Simulation summary

[HSE06] La2IrIn8 intermetallic (space group Cmmm), Zr(La), substituted fraction x = 1/6 (remark: doubtful: it includes the strain energy of another functional's geometry): substitution energy E_sub = 1.42 eV
[r²SCAN] 4H-Ge, Ru(Ge) (site 2 of 2), substituted fraction x = 1/32: substitution energy E_sub = 1.34 eV
[r²SCAN] barium gold tin germanide (Ba2Au3Sn4Ge) (space group P-4m2), neutral V(Au) (5-fold site), cell size N_atoms = 30: mean radial displacement of the defect's first coordination shell (positive outward) = -0.094 Å, maximum host-atom displacement = 0.136 Å
[HISS] Sc5TiIn6 intermetallic (space group Immm), (001) slab, 19.9 Å thick film: DOS within ~0.2 eV of E_F = 0.359 states/eV per atom, electron spin polarization in an energy window around E_F = 10.09 %, maximum local spin moment = 1.679 μ_B
[r²SCAN] barium rhodium oxide (BaRh4O8) (space group R-3m), S(O) (site 1 of 2), substituted fraction x = 1/16: substitution energy E_sub = 0.85 eV
[SevenNet-0 (machine-learned potential)] Sc4CuAuAg6 intermetallic (space group I4mm): VRH shear modulus G = 24.25 GPa, VRH Young's modulus = 66.71 GPa, highest phonon frequency at q = 0 for the cell used in the calculation = 224.2 cm⁻¹, mixing energy relative to Sc2AuAg3 and Sc2CuAg3 in the P4mm structure = 2.823 meV atom⁻¹, polycrystalline Poisson's ratio ν (Hill average) = 0.375, isotropic aggregate V_P = 3.878 km/s
[r2SCAN+rVV10] TaMoSe3Te, Ga(Mo) (next to 3 Se and 3 Te) in a sheet, substituted fraction x = 1/6 (remark: doubtful): E_vac − E_F = 5.21 eV
[HSE06] spinel Sc2MnS4, neutral V(Sc), cell size N_atoms = 28 (remark: not the ground state): calculated largest eigenvalue gap in the neighborhood of the Fermi level = 1.191 eV, calculated HOMO-LUMO gap = 0.000 eV, total spin moment m_s of the cell = 17 μ_B, maximum local spin moment = 4.424 μ_B
[vdW-DF-cx] PtCuAl intermetallic (space group F-43m), (110) slab, 8.2 Å thick film (remark: doubtful: it includes the strain energy of another functional's geometry): specific surface energy = 1.48 J/m2
[r²SCAN] calcium iridium oxide (Ca2IrO4) (space group Cmmm), neutral Ca(i), cell size N_atoms = 28: DOS within ~0.4 eV of E_F = 0.379 states/eV per atom
[MACE-MPA-0 (machine-learned potential)] magnesium zirconium niobium nitride (Mg4ZrNb3N8) (space group R-3m), neutral N(i), 32-atom host supercell, chemical potentials taken from the elemental phases (remark: doubtful): formation enthalpy = 2.71 eV
[MS-B86bl] Heusler MnCo2Sn: DOS within ~0.4 eV of E_F = 0.512 states/eV per atom, electron spin polarization in an energy window around E_F = 30.91 %, maximum local spin moment = 3.337 μ_B [observed: ordered moment = 4 μB (L2_1, for Mn)]
[PET-OMAD-S (machine-learned potential)] Cu2BSe3 (space group Cmc21), (100) slab, 5.5 Å thick film: specific surface energy = 0.41 J/m2
[PBEsol+D3(BJ)] Ga3PAs2 (space group Cmc21), (010) surface, 10.2 Å film (remark: doubtful: it includes the strain energy of another functional's geometry): specific surface energy = 0.87 J/m2
[HSE06] Sr6AsP3 (space group Cm) (remark: doubtful: it includes the strain energy of another functional's geometry): mixing energy relative to Sr3P2 and Sr3As2 in the P-3m1 structure = 2.000 meV atom⁻¹
[MEAM (force field)] Co8Pt3 intermetallic (space group C2/m), (100) slab, 11.7 Å thick film: specific surface energy = 2.25 J/m2
[PBEsol] Mg4Nb4Fe3RuNi4 (space group P-43m): atomic volume = 13.7 Å3/atom
[r²SCAN] Nb7Mo intermetallic (space group P4/mmm), neutral Mo(Nb) (site 1 of 4), cell size N_atoms = 32: DOS within ~0.4 eV of E_F = 1.204 states/eV per atom
[vdW-DF-cx] hexagonal TaSi2: DOS within ~0.4 eV of E_F = 0.300 states/eV per atom
[r²SCAN] barium magnesium phosphide (Ba2MgP2) (space group Cmc21): atomic volume = 30.6 Å3/atom
[r²SCAN] Na3LiH12Si8O24 (space group P1) (remark: doubtful): harmonic mean of the directional hole effective masses = 9.175 m_e
[rVV10] chromium cobalt telluride (Cr3CoTe8) (space group C2/m), two-dimensional structure, 1L nanosheet: heat of formation = 0.03 eV per atom
[r2SCAN-L] TiSnSe2Te2 (space group P2/m), two-dimensional structure, number of layers: 2 (remark: doubtful: the k-mesh, or the interpolation on it, may be too coarse): DOS within ~0.2 eV of E_F = 0.306 states/eV per atom
[PET-OMAD-S (machine-learned potential)] epsilon1-Cu3Ge (space group Pmmn): atomic volume = 12.2 Å3/atom
[mBEEF] Hf4SbAs2P (space group P-6m2), Pb(Sb), substituted fraction x = 1/4 (remark: doubtful): substitution energy E_sub = 1.16 eV
[HSE12s] LiBa3SrB3N6 (space group R-3m) (remark: doubtful: it includes the strain energy of another functional's geometry): mixing energy relative to LiSr4B3N6 and LiBa4B3N6 in the Im-3m structure = 0.762 meV atom⁻¹
[r²SCAN] Mg2Pd5Au5 intermetallic (space group C2/m), neutral V(Mg), cell size N_atoms = 36: mean radial displacement of the defect's first coordination shell (positive outward) = -0.024 Å, maximum host-atom displacement = 0.074 Å
[GAM] Na2NiFeF7 weberite, In(Ni), substituted fraction x = 1/4 (remark: not the ground state): total spin moment m_s of the cell = 25 μ_B, maximum local spin moment = 4.101 μ_B
[PBEsol] scandium ruthenium silicide (Sc4Ru3Si) (space group P4/mmm), neutral O(i), cell size N_atoms = 32: DOS within ~0.4 eV of E_F = 0.507 states/eV per atom
[r²SCAN] lanthanum iridium palladium telluride (La4IrPdTe2) (space group P2/m), neutral Te(Ir), 32-atom host supercell, chemical potentials taken from the elemental phases: formation enthalpy = -1.95 eV
[N12] barium gold gallium antimonide (Ba2Au4Ga3Sb) (space group P-4m2), Sn(Sb), substituted fraction x = 1/4 (remark: doubtful: it includes the strain energy of another functional's geometry): substitution energy E_sub = -0.06 eV
[HSE06+D3(BJ)] scandium iodide (Sc2I3) (space group C2/m), Ti(Sc) (4-fold site), 8.33% Ti-doped (remark: doubtful: the k-mesh, or the interpolation on it, may be too coarse): calculated largest eigenvalue gap in the neighborhood of the Fermi level = 1.036 eV, calculated HOMO-LUMO gap = 1.036 eV